| formula | symmetry | case | theory | result |
|---|---|---|---|---|
| Ti2PtPdGa2 | P-6m2 | at 12 GPa | HSEsol | lowest ω_opt(Γ) (< 0 if imaginary) 55.08 cm^-1 |
| Sn2Ge3Si3 | Cmm2 | - | GGA-PBEsol | lowest ω_opt(Γ) (< 0 if imaginary) 58.61 cm^-1 |
| Al5AsInSb5 | P3m1 | +3% equibiaxial strain in (11-20) | HISS | lowest ω_opt(Γ) (< 0 if imaginary) 34.66 cm^-1 |
| Ga2LaSc | P4/mmm | [001] axis strained uniaxially by +1% | PET-MAD-S 1.6 (machine-learned potential) | lowest ω_opt(Γ) (< 0 if imaginary) 75.91 cm^-1 |
| AsGa2InP2 | I-4m2 | pressurized to 1 GPa | r²SCAN | lowest ω_opt(Γ) (< 0 if imaginary) 73.06 cm^-1; average κL at 300 K 37.33 W/m·K; κph(300 K) perpendicular to the c axis 40.62 W/m·K; κl,avg (300 K, no isotope scattering) 38.13 W/m·K |
| Ag2CdGeSe2Te2 | C2 | +1.5% equibiaxial strain in (100) | r²SCAN | lowest ω_opt(Γ) (< 0 if imaginary) 28.50 cm^-1 |
| Ge2S2SeSn | P3m1 | - | LDA | lowest ω_opt(Γ) (< 0 if imaginary) 65.36 cm^-1 |
| MoN2 | P-6m2 | -3% biaxial (0001) strain at constant perpendicular cell length | GGA-PBEsol | lowest ω_opt(Γ) (< 0 if imaginary) 615.1 cm^-1 |